Simulation summary

formula	symmetry	case	method	result	expt.
LiGaSnSe4	I-4, tetragonal	-	r²SCAN+rVV10	density 4.68 g/cm³; energy above competing phases 24 meV/atom; cohesive energy 3.46 eV/atom	-
CsGaSbBr7	P21/m, monoclinic	-	r²SCAN+rVV10	formation energy -1.11 eV/atom	-
ThAuAl	P-62m, hexagonal	-	r2SCAN	calculated band gap 0.00 eV	-
BiPO4	I41/amd, tetragonal	-	r²SCAN+rVV10	magnetic moment 0.00 μB/atom	-
CaGaBr	P4/nmm, tetragonal	-	r²SCAN+rVV10	formation energy -1.24 eV/atom	-
Li2PtAl	F-43m, cubic	-	r2SCAN	phonon-limited resistivity at 300 K along the best direction in r2SCAN 7.23 μΩ cm	-
YScS	P4/nmm, tetragonal	-	r2SCAN	formation energy -1.50 eV/atom	-
Sc3PbN	Pm-3m	-	phonons alone in PBEsol, at 300 K	mean free path of electrons at 300 K 4.4 nm	-
KAlGe	P4/nmm, tetragonal	-	r²SCAN, for the best-conducting or the mean polarisation	energy of the lowest plasmon for the best-conducting or the mean polarisation 0.67 eV	-
RuP4	C2/c, monoclinic	-	r2SCAN	magnetic moment 0.00 μB/atom	-
ThSe2	Pnma	-	r2SCAN	electronic permittivity 9.88	-
NaTiTaS4	P2/m, monoclinic	wavelength: 633, thickness: 10	PBEsol, from the optical spectrum	plasma energy of the free electrons 3.72 eV	-
NaCl-type LiH	-	-	DD-RSH-CAM	calculated band gap 5.09 eV	-
Heusler Co2MnSn	-	-	r2SCAN	density 9.19 g/cm³; cohesive energy 4.12 eV/atom; states at Fermi level 0.38 per eV per atom	-
Ca2CoFeO6	R-3, rhombohedral	-	r²SCAN+U	calculated band gap 0.16 eV	-
α-GeSe	Pnma, orthorhombic	-	optB86b-vdW	density 5.32 g/cm³; states at Fermi level 0.004 per eV per atom	density 5.6 g/cm³ (orthorhombic, 298 K)
Cs2SnH2F4	C2/m, monoclinic	-	r²SCAN+rVV10, calibrated	isomer shift of ¹¹⁹Sn 1.13 mm/s	-
K2Pb2Ge2O7	P-3, trigonal	-	HSE06+D3	calculated band gap 4.08 eV	-
ScPdGe	Pnma, orthorhombic	-	r2SCAN	density 7.19 g/cm³; energy above competing phases 15 meV/atom; cohesive energy 4.96 eV/atom; states at Fermi level 0.54 per eV per atom	-
AgCuGa2Se4	I-4, tetragonal	-	a calculation of effective masses (r²SCAN on HSE06's structure, without spin-orbit coupling)	mean hole mass 0.73 mₑ; density-of-states mass of the electrons 0.09 mₑ; electron mass in the lightest direction 0.09 mₑ; electron mass in the heaviest direction 0.10 mₑ; electrons' distance to the next band at their edge 1.93 eV; density-of-states mass of the holes 0.87 mₑ	-
PbBeGeO4	Cm, monoclinic	-	a learned potential	height above the crystal of the lowest other structure that a search finds, as a learned potential alone relaxes both -14 meV per atom	-
KAuS2	P4/mbm, tetragonal	-	HSE06	calculated band gap 1.98 eV	-
CsCuF4	I4/mcm, tetragonal	-	r²SCAN+rVV10	volume 16.1 Å³/atom	-
YPt2B2C	I4/mmm, tetragonal	-	PBE	formation energy -0.61 eV/atom	-